DFT results

[HSE06] Zr4C2SSe in P-6m2, #187: elastic stiffness c33 = 330.6 GPa, elastic stiffness c44 = 143.2 GPa, polycrystalline Poisson's ratio ν (Hill average) = 0.212, aggregate compressional wave velocity V_P = 7.097 km/s, polycrystalline shear wave velocity = 4.292 km/s, Debye temperature (elastic) = 563.5 K